Calculated properties

Crystal; Symmetry; System; Theory; V/N [Å³/atom]
YAl2; Fd-3m; -0.5% biaxial strain in the (001) plane; DFT-PBE; 20.2